Simulation summary

cubic Cu3B7O13Br; r2SCAN; E_form -2.08 eV per atom
triclinic Ag2ScCl7 (P-1); r2SCAN+rVV10; E_form -1.33 eV per atom